Crystal, Symmetry, Case, Method, Result
InAlSb2, I-42d, +1% biaxial strain in the (001) plane, PET-MAD-S 1.6+D3(BJ) (machine-learned potential), min. optical phonon freq. at Γ (imag. as negative) 46.15 cm^-1
Cs6ZnSnSe6, Cm, -, PET-OMat-S+D3(BJ) (machine-learned potential), min. optical phonon freq. at Γ (imag. as negative) 26.82 cm^-1
LiAsF6, R-3, +1.12% shear strain between [11-20] and [1-100], PBEsol, min. optical phonon freq. at Γ (imag. as negative) 82.14 cm^-1; mean clamped-ion dielectric constant 2.059; direction-averaged n(0) 1.435
hexagonal TiB2, -, -, CHGNet 0.3.0 (machine-learned potential), min. optical phonon freq. at Γ (imag. as negative) 216.0 cm^-1